{"compound": "L21 SnTiPd₂", "method": "r2SCAN", "crystallographic density Dx [g/cc]": 9.53, "decomposition energy ΔEd (compound minus competing phases) [meV atom⁻¹]": 25, "cohesive energy of the solid [eV/atom]": 4.64, "DOS at EF [per eV per atom]": 0.57}
{"compound": "disodium metasilicate (Na₂SiO₃)", "space_group": "Cmc2₁", "observed": "density = 2.614 g/cm³", "method": "r2SCAN", "crystallographic density Dx [g/cc]": 2.65, "cohesive energy of the solid [eV/atom]": 5.11}
{"compound": "Fe₂B₃", "space_group": "P6₃/mmc", "method": "r2SCAN", "crystallographic density Dx [g/cc]": 6.18, "decomposition energy ΔEd (compound minus competing phases) [meV atom⁻¹]": 170, "DOS at EF [per eV per atom]": 0.26}
{"compound": "PtPd₂S", "space_group": "Cmcm", "method": "r2SCAN", "crystallographic density Dx [g/cc]": 11.42, "decomposition energy ΔEd (compound minus competing phases) [meV atom⁻¹]": 40, "cohesive energy of the solid [eV/atom]": 4.45, "DOS at EF [per eV per atom]": 0.34}
{"compound": "orthorhombic dicobalt phosphide", "observed": "density = 7.546 g/cm³ (x-ray)", "method": "r2SCAN", "crystallographic density Dx [g/cc]": 7.75, "decomposition energy ΔEd (compound minus competing phases) [meV atom⁻¹]": 50, "cohesive energy of the solid [eV/atom]": 4.69, "DOS at EF [per eV per atom]": 0.26}
{"compound": "HgMg₃Se₄", "space_group": "Pm-3m", "method": "r2SCAN+rVV10", "crystallographic density Dx [g/cc]": 5.75, "decomposition energy ΔEd (compound minus competing phases) [meV atom⁻¹]": 64, "cohesive energy of the solid [eV/atom]": 3.23, "DOS at EF [per eV per atom]": 0.12}
{"compound": "LiCa4GaAs2Te3", "space_group": "P2/m", "method": "r2SCAN+rVV10", "crystallographic density Dx [g/cc]": 4.33, "decomposition energy ΔEd (compound minus competing phases) [meV atom⁻¹]": 12, "cohesive energy of the solid [eV/atom]": 3.92}
{"compound": "Al₃Mn₄", "space_group": "C2/m", "method": "r2SCAN", "crystallographic density Dx [g/cc]": 4.94, "decomposition energy ΔEd (compound minus competing phases) [meV atom⁻¹]": 112, "cohesive energy of the solid [eV/atom]": 3.56, "DOS at EF [per eV per atom]": 0.75}
{"compound": "Mg₈Te₇S", "space_group": "P-43m", "method": "HSEsol", "crystallographic density Dx [g/cc]": 3.67, "decomposition energy ΔEd (compound minus competing phases) [meV atom⁻¹]": 27}
{"compound": "Be₂ZnHgTe₄", "space_group": "P222₁", "method": "r2SCAN+rVV10", "crystallographic density Dx [g/cc]": 6.24, "decomposition energy ΔEd (compound minus competing phases) [meV atom⁻¹]": 18, "cohesive energy of the solid [eV/atom]": 2.91}
{"compound": "trivanadium pentoxide (V₃O₅)", "space_group": "P-1", "observed": "V3O5 (P2/c): density = 4.73 g/cm³", "method": "r2SCAN+U", "crystallographic density Dx [g/cc]": 4.69, "decomposition energy ΔEd (compound minus competing phases) [meV atom⁻¹]": -10}
{"compound": "Ca₂SeS", "space_group": "R-3m", "method": "r2SCAN+rVV10", "crystallographic density Dx [g/cc]": 3.27, "decomposition energy ΔEd (compound minus competing phases) [meV atom⁻¹]": 7, "cohesive energy of the solid [eV/atom]": 4.96}